Rb$_2$TiF$_4$Cl$_2$ (space group C2/m) by DFT-PBEsol -> volume 21.1 Å³/atom